Simulation summary

1. amorphous oxide of In and Ga in the atomic ratio 1:2, In atom (with a share of the trapped electrons; neighbours O at 2.09, 2.14 and 2.22 Å; nearest metal In at 2.83 Å; 1.82 Å from the defect) at an O vacancy holding one H (charge -1; as H on metal; the missing O was bonded to 2 In and 2 Ga; nearest metals In at 1.8 Å, Ga at 2.0 Å, In at 2.1 Å, Ga at 2.5 Å and Ga at 3.7 Å): LAK ΔSCF on r²SCAN geometries (remark: not checked against measurements; a learned potential made the glass; metals trap two of the electrons, and in HSE06 such forms are almost never as stable as charge +1; without the cell's charged background, about 0.2 eV higher per unit of positive charge) In 3d core-level shift (CLS) from the mean In binding energy in the pristine film -0.65 eV
2. amorphous oxide with a metal composition of In:Ga:Zn = 1:4:1, In atom (neighbours O at 2.08, 2.11, 2.17, 2.28, 2.31 and 2.44 Å; nearest metal Zn at 3.14 Å), defect-free quenched configuration #7: HSE06 ΔSCF on r²SCAN geometries (remark: not checked against measurements; a learned potential made the glass) In 3d core-level shift (CLS) from the mean In binding energy in the pristine film 0.08 eV
3. amorphous oxide with a metal composition of In:Ga:Zn = 2:3:1, In atom (neighbours O at 2.14, 2.16, 2.19, 2.24, 2.29 and 2.56 Å; nearest metal Ga at 2.91 Å), defect-free quenched configuration #5: HSE06 ΔSCF on r²SCAN geometries (remark: not checked against measurements; a learned potential made the glass) In 3d core-level shift (CLS) from the mean In binding energy in the pristine film 0.09 eV
4. amorphous oxide of In and Zn in the atomic ratio 2:1, In atom (neighbours O at 2.11, 2.13, 2.21, 2.25, 2.28 and 2.28 Å; nearest metal In at 3.26 Å; 2.57 Å from the defect) at interstitial H (charge +1; as a hydroxyl; nearest metals Zn at 2.5 Å, In at 2.6 Å, In at 2.6 Å, Zn at 2.7 Å and In at 2.8 Å): HSE06 ΔSCF on r²SCAN geometries (remark: not checked against measurements; a learned potential made the glass; without the cell's charged background, about 0.2 eV higher per unit of positive charge) In 3d core-level shift (CLS) from the mean In binding energy in the pristine film -0.06 eV
5. amorphous HfO2 on amorphous In2O3, In atom (bonded to 6 O at 2.12 to 2.23 Å; 3.8 Å from the defect's centre; 2.1 Å into the amorphous In2O3 from the interface) at an In vacancy with added 3 H (charge 0; 3.4 Å into the amorphous In2O3 from the interface) in a stack: PBEsol ΔSCF on HSE06 geometries (remark: atoms' shifts narrowly missed their lab check; one small model of the interface; includes a wider rearrangement of the stack) ΔE_B(In 3d) relative to the same atom in the defect-free system 0.24 eV, initial-state In 3d binding energy shift relative to the same atom in the defect-free structure 0.19 eV, core-hole screening contribution to the In 3d shift with respect to the same atom in the absence of the defect 0.05 eV
6. amorphous oxide of In and Ga in the atomic ratio 1:1, In atom (neighbours O at 2.05, 2.06, 2.08, 2.21 and 2.35 Å; nearest metal In at 3.01 Å; 2.61 Å from the defect) at interstitial H (charge +1; as a hydroxyl; nearest metals In at 2.6 Å, In at 2.6 Å, In at 3.0 Å, In at 3.4 Å and In at 3.4 Å): r²SCAN ΔSCF (remark: not checked against measurements; a learned potential made the glass; without the cell's charged background, about 0.2 eV higher per unit of positive charge) In 3d core-level shift (CLS) from the mean In binding energy in the pristine film -0.02 eV
7. amorphous oxide of In and Zn in the atomic ratio 1:1, In atom (neighbours O at 2.08, 2.17, 2.22, 2.34 and 2.36 Å; H at 1.83 Å; nearest metal Zn at 2.91 Å; 1.83 Å from the defect) at interstitial H (charge -1; as H on metal; nearest metals In at 1.8 Å, In at 1.9 Å, Zn at 2.9 Å, Zn at 3.0 Å and Zn at 3.2 Å): r²SCAN ΔSCF (remark: not checked against measurements; a learned potential made the glass; usually not the lowest form at this charge; without the cell's charged background, about 0.2 eV higher per unit of positive charge) In 3d core-level shift (CLS) from the mean In binding energy in the pristine film -0.22 eV
8. amorphous oxide of In and Zn in the atomic ratio 1:5, In atom (with a share of the trapped electrons; neighbours O at 2.12, 2.15 and 2.20 Å; nearest metal Zn at 2.73 Å; 4.56 Å from the defect) at interstitial H (charge -1; as a hydroxyl; nearest metals Zn at 2.4 Å, Zn at 2.6 Å, Zn at 2.7 Å, Zn at 2.9 Å and Zn at 3.0 Å): r²SCAN ΔSCF (remark: not checked against measurements; a learned potential made the glass; it may ionize in a larger cell; metals trap two of the electrons, and in HSE06 such forms are almost never as stable as charge +1; without the cell's charged background, about 0.2 eV higher per unit of positive charge) In 3d core-level shift (CLS) from the mean In binding energy in the pristine film -0.94 eV
9. amorphous oxide of In and Ga in the atomic ratio 3:1, In atom (neighbours O at 2.10, 2.17, 2.17, 2.23 and 2.23 Å; H at 1.92 Å; nearest metal In at 3.15 Å; 1.92 Å from the defect) at an O vacancy holding one H (charge +1; as H on metal; the missing O was bonded to 3 In and 1 Ga; nearest metals In at 2.1 Å, Ga at 2.2 Å, In at 2.2 Å, In at 2.5 Å and In at 3.4 Å): r²SCAN ΔSCF (remark: not checked against measurements; a learned potential made the glass; without the cell's charged background, about 0.2 eV higher per unit of positive charge) In 3d core-level shift (CLS) from the mean In binding energy in the pristine film -0.09 eV
10. amorphous SiO2 on an amorphous InGaZnO4 substrate, In atom (bonded to 4 O at 1.98 to 2.32 Å; 2.9 Å from the defect's centre; 1.6 Å into the amorphous SiO2 from the interface) at an O vacancy with added N (charge +5; 0.5 Å into the amorphous InGaZnO4 from the interface) in a stack: PBEsol ΔSCF on HSE06 geometries (remark: atoms' shifts narrowly missed their lab check; one small model of the interface; includes a wider rearrangement of the stack; an unsure alignment; atoms move off their sites; the passivant doesn't stay bonded at the defect; includes this model's interface dipole) In 3d binding energy shift relative to the average inside the defect-free amorphous InGaZnO4 1.91 eV, In 3d core-level shift in the initial-state approximation, relative to the average for atoms inside the amorphous InGaZnO4 in the absence of the defect 1.56 eV, In 3d CLS, screening part (ref. mean line inside defect-free a-InGaZnO4) 0.35 eV
11. amorphous oxide with a metal composition of In:Ga:Zn = 10:1:1, In atom (with a share of the trapped electrons; neighbours O at 2.08, 2.09 and 2.24 Å; nearest metal In at 2.92 Å; 1.36 Å from the defect) at an O vacancy (charge 0; the missing O was bonded to 4 In; nearest metals In at 1.4 Å, In at 2.1 Å, In at 2.2 Å, In at 2.5 Å and In at 3.8 Å): LAK ΔSCF on r²SCAN geometries (remark: not checked against measurements; a learned potential made the glass; it may ionize in a larger cell) In 3d core-level shift (CLS) from the mean In binding energy in the pristine film -0.33 eV
12. amorphous HfO2 on amorphous InGaZn4O7, added In atom (bonded to 5 O at 2.02 to 2.22 Å; 0.6 Å into the amorphous HfO2 from the interface) at In on Hf's site (charge +1; 0.6 Å into the amorphous HfO2 from the interface) in a stack: HSE06 ΔSCF (remark: atoms' shifts narrowly missed their lab check; one small model of the interface; includes a wider rearrangement of the stack; includes this model's interface dipole) In 3d binding energy shift relative to the average inside the defect-free amorphous InGaZn4O7 -0.23 eV
13. amorphous-phase InGaZnO4, In atom (neighbours O at 2.06, 2.07, 2.16 and 2.21 Å; H at 1.84 Å; nearest metal In at 3.24 Å; 1.84 Å from the defect) at an O vacancy holding two H (charge 0; as one H on metal and a hydroxyl; the missing O was bonded to 3 In; nearest metals In at 2.0 Å, In at 2.2 Å, In at 2.3 Å, Zn at 3.0 Å and In at 3.2 Å): HSE06 ΔSCF on r²SCAN geometries (remark: not checked against measurements; a learned potential made the glass; includes a lasting rearrangement of the glass) In 3d core-level shift (CLS) from the mean In binding energy in the pristine film -0.02 eV
14. zinc-blende InP in F-43m, Tc on In's site, charge 0, atom: In with 4 P at 2.56 to 2.60 Å, 4.1 Å from the defect: HSE06 ΔSCF on r²SCAN geometries (remark: such values missed their lab check, which had only other elements; one k-point can split like atoms by about 0.3 eV) In 3d binding energy shift with respect to the pristine bulk -0.09 eV
15. amorphous oxide with a metal composition of In:Ga:Zn = 3:1:1, In atom (with a share of the trapped electrons; neighbours O at 2.08, 2.11 and 2.14 Å; nearest metal In at 2.76 Å; 1.56 Å from the defect) at an O vacancy with one H 3.6 Å away (charge -1; as H on metal; the missing O was bonded to 2 In and 1 Zn; the metals nearest to the vacant site are In at 1.6 Å, In at 2.1 Å, In at 2.2 Å, Zn at 2.6 Å and Zn at 3.1 Å): HSE06 ΔSCF on r²SCAN geometries (remark: not checked against measurements; a learned potential made the glass; it may ionize in a larger cell; metals trap two of the electrons, and in HSE06 such forms are almost never as stable as charge +1; without the cell's charged background, about 0.2 eV higher per unit of positive charge) In 3d core-level shift (CLS) from the mean In binding energy in the pristine film -0.65 eV
16. amorphous oxide with a metal composition of In:Ga:Zn = 4:1:1, In atom (neighbours O at 2.08, 2.12, 2.15, 2.17, 2.35 and 2.39 Å; nearest metal In at 3.07 Å), defect-free quenched configuration #5: LAK ΔSCF on r²SCAN geometries (remark: not checked against measurements; a learned potential made the glass) In 3d core-level shift (CLS) from the mean In binding energy in the pristine film -0.14 eV
17. amorphous-phase In2O3, In atom (with a share of the trapped electrons; neighbours O at 2.12, 2.13, 2.24 and 2.57 Å; nearest metal In at 2.86 Å; 1.87 Å from the defect) at an O vacancy (charge 0; the missing O was bonded to 4 In; nearest metals In at 1.9 Å, In at 2.1 Å, In at 2.3 Å, In at 2.8 Å and In at 3.9 Å): r²SCAN ΔSCF (remark: not checked against measurements; a learned potential made the glass; the structure isn't a minimum in HSE06; it may ionize in a larger cell) In 3d core-level shift (CLS) from the mean In binding energy in the pristine film -0.31 eV
18. amorphous oxide with a metal composition of In:Ga:Zn = 1:2:1, In atom (neighbours O at 2.11, 2.14, 2.14, 2.14 and 2.34 Å; nearest metal Ga at 3.12 Å), defect-free quenched configuration #6: HSE06 ΔSCF on r²SCAN geometries (remark: not checked against measurements; a learned potential made the glass) In 3d core-level shift (CLS) from the mean In binding energy in the pristine film 0.22 eV
19. amorphous In-Ga-Zn oxide (In:Ga:Zn = 5:1:6), metal with a share of the trapped electrons at interstitial H (charge -1; with two electrons trapped on metals): r²SCAN ΔSCF (remark: not checked against measurements; a learned potential made the glass; without the cell's charged background, about 0.2 eV higher per unit of positive charge; most sites may ionize in a larger cell; some sites aren't minima in HSE06; most sites include a lasting rearrangement of the glass; most sites are probably less stable than at charge +1) In 3d binding energy minus its mean value in the defect-free film (averaged over 34 In sites) -0.43 eV, min. ΔBE(In 3d) (34 In sites, vs. mean In BE of the defect-free film) -0.74 eV, In 3d core-level binding energy shift relative to the In average in the defect-free film (maximum over 34 sites where the atom is In) -0.11 eV, ΔE_B(In 3d) relative to the In average in the defect-free film (mean of the 13 sites coordinated to 3 O) -0.42 eV, ΔE_B(In 3d) relative to the In average in the defect-free film (mean of the 15 sites coordinated to 4 O) -0.41 eV, ΔE_B(In 3d) relative to the In average in the defect-free film (mean of the 6 sites coordinated to 5 O) -0.50 eV
20. amorphous Al2O3 on an amorphous In3GaZn2O8 substrate, In atom (bonded to 5 O at 2.07 to 2.44 Å; 5.2 Å from the defect's centre; 0.6 Å into the amorphous Al2O3 from the interface) at an O vacancy with added H (charge +3; 0.9 Å into the amorphous In3GaZn2O8 from the interface) in a stack: HSE06 ΔSCF (remark: atoms' shifts narrowly missed their lab check; one small model of the interface; includes a wider rearrangement of the stack; atoms move off their sites; the passivant doesn't stay bonded at the defect) ΔE_B(In 3d) relative to the same atom in the defect-free system 1.06 eV
21. amorphous oxide with a metal composition of In:Ga:Zn = 2:1:3, In atom (with a share of the trapped electrons; neighbours O at 2.17, 2.21 and 2.23 Å; nearest metal Zn at 2.85 Å; 1.56 Å from the defect) at an O vacancy holding one H (charge -1; as H on metal; the missing O was bonded to 1 In and 3 Zn; nearest metals In at 1.6 Å, Zn at 2.0 Å, Zn at 2.0 Å, Zn at 2.2 Å and Zn at 3.1 Å): LAK ΔSCF on r²SCAN geometries (remark: not checked against measurements; a learned potential made the glass; it may ionize in a larger cell; metals trap two of the electrons, and in HSE06 such forms are almost never as stable as charge +1; without the cell's charged background, about 0.2 eV higher per unit of positive charge) In 3d core-level shift (CLS) from the mean In binding energy in the pristine film -0.15 eV
22. amorphous In-Ga-Zn oxide (In:Ga:Zn = 2:1:2), In atom (neighbours O at 2.05, 2.17, 2.17 and 2.28 Å; H at 1.77 Å; nearest metal Zn at 2.99 Å; 1.77 Å from the defect) at an O vacancy with one H 2.2 Å away (charge -1; as H on metal; the missing O was bonded to 3 In and 1 Ga; the metals nearest to the vacant site are Ga at 1.6 Å, In at 2.2 Å, In at 2.5 Å, In at 2.5 Å and Ga at 3.4 Å): r²SCAN ΔSCF (remark: not checked against measurements; a learned potential made the glass; it may ionize in a larger cell; metals trap two of the electrons, and in HSE06 such forms are almost never as stable as charge +1; without the cell's charged background, about 0.2 eV higher per unit of positive charge) In 3d core-level shift (CLS) from the mean In binding energy in the pristine film -0.08 eV
23. amorphous oxide of In and Ga in the atomic ratio 2:1, random atom, pristine: LAK ΔSCF on r²SCAN geometries (remark: not checked against measurements; a learned potential made the glass) In 3d core-level shift (CLS) averaged over 16 sites and referenced to the mean In binding energy in the defect-free film -0.07 eV, In 3d chemical shift with respect to the average In 3d binding energy in the defect-free film, lowest of 16 sites -0.44 eV, highest In 3d core-level shift among 16 sites, relative to the mean In 3d binding energy of the defect-free film 0.59 eV, In 3d XPS BE shift variability between sites (1 SD, n = 16) 0.28 eV, ΔE_B(In 3d) relative to the In average in the defect-free film (mean of the 7 sites coordinated to 5 O) 0.12 eV, ΔE_B(In 3d) relative to the In average in the defect-free film (mean of the 9 sites coordinated to 6 O) -0.21 eV
24. amorphous In-Ga-Zn oxide (In:Ga:Zn = 2:1:1), metal with a share of the trapped electrons at interstitial H (charge -1; with two electrons trapped on metals): r²SCAN ΔSCF (remark: not checked against measurements; a learned potential made the glass; without the cell's charged background, about 0.2 eV higher per unit of positive charge; most sites may ionize in a larger cell; some sites aren't minima in HSE06; most sites include a lasting rearrangement of the glass; most sites are probably less stable than at charge +1) In 3d binding energy minus its mean value in the defect-free film (averaged over 45 In sites) -0.39 eV, min. ΔBE(In 3d) (45 In sites, vs. mean In BE of the defect-free film) -0.96 eV, In 3d core-level binding energy shift relative to the In average in the defect-free film (maximum over 45 sites where the atom is In) 0.18 eV, ΔE_B(In 3d) relative to the In average in the defect-free film (mean of the 10 sites coordinated to 3 O) -0.29 eV, ΔE_B(In 3d) relative to the In average in the defect-free film (mean of the 24 sites coordinated to 4 O) -0.39 eV, ΔE_B(In 3d) relative to the In average in the defect-free film (mean of the 11 sites coordinated to 5 O) -0.50 eV
25. CuAu-I ordered GaInAs2 in P-4m2, Pd at the Ga position (Pd_{Ga}), In and Ga in alternate (001) planes (the real alloy is mostly random), charge +1, atom: In with 4 As at 2.63 to 2.67 Å, 4.0 Å from the defect: HSE06 ΔSCF on r²SCAN geometries (remark: such values missed their lab check, which had only other elements; one k-point can split like atoms by about 0.3 eV) In 3d binding energy shift with respect to the pristine bulk 0.13 eV
26. amorphous oxide with a metal composition of In:Ga:Zn = 1:1:4, In atom (with a share of the trapped electrons; neighbours O at 2.07, 2.12, 2.30 and 2.40 Å; nearest metal In at 2.75 Å; 2.91 Å from the defect) at interstitial H (charge -1; as a hydroxyl; nearest metals Zn at 2.5 Å, In at 2.6 Å, Zn at 2.9 Å, In at 2.9 Å and Zn at 3.4 Å): r²SCAN ΔSCF (remark: not checked against measurements; a learned potential made the glass; metals trap two of the electrons, and in HSE06 such forms are almost never as stable as charge +1; includes a lasting rearrangement of the glass; without the cell's charged background, about 0.2 eV higher per unit of positive charge) In 3d core-level shift (CLS) from the mean In binding energy in the pristine film -0.20 eV
27. amorphous oxide of In and Zn in the atomic ratio 5:1, In atom (neighbours O at 2.07, 2.08, 2.12, 2.19 and 2.28 Å; nearest metal In at 3.18 Å; 2.79 Å from the defect) at interstitial H (charge +1; as a hydroxyl; nearest metals In at 2.4 Å, In at 2.6 Å, Zn at 2.8 Å, In at 2.8 Å and In at 2.8 Å): LAK ΔSCF on r²SCAN geometries (remark: not checked against measurements; a learned potential made the glass; without the cell's charged background, about 0.2 eV higher per unit of positive charge) In 3d core-level shift (CLS) from the mean In binding energy in the pristine film 0.35 eV